| Formula | Space group | System | Method | Result |
|---|---|---|---|---|
| nickel stannate | R-3 | - | HSE06 | magnetization M 0.00 μ_B/atom |
| AgMgGaSe3 | C2221 | (301) surface | r2SCAN+rVV10 | surface energy per unit area 0.61 J/m² |